DFT results

α-cristobalite SiO2(101) with 4.9 single silanols per nm², band of the O-H stretch of weakly hydrogen-bonded OH bonded to Si (the higher in wavenumber of 2 such; 2 modes per cell) at the reacting site before the step O-SiMe3* + MoO2Cl2 → O-MoO2Cl* + SiMe3Cl (earlier: SiMe3(NMe2) binds at O-H and loses NMe2 as HNMe2), 1.6 nm² cell; r²SCAN+rVV10 (remark: not checked against measurements); per-cell infrared absorption intensity for light polarized normal to the surface: 2.1 km/mol